DFT-r2SCAN gives tetragonal IrCo₂Al in P4/mmm, no. 123 (remark: doubtful: it includes the strain energy of another functional's geometry) a formation enthalpy of -0.21 eV per atom.

DFT-PBEsol gives tetragonal Zr₈N₅ in P-4m2, no. 115 a formation enthalpy of -1.56 eV per atom.

DFT-PBEsol gives rhombohedral ScHfH₄ in R-3m, no. 166 a formation enthalpy of -0.70 eV per atom.

SCAN gives orthorhombic WGeSi₂O₈ in Pmmm, no. 47 (remark: doubtful: it includes the strain energy of another functional's geometry) a formation enthalpy of -2.28 eV per atom.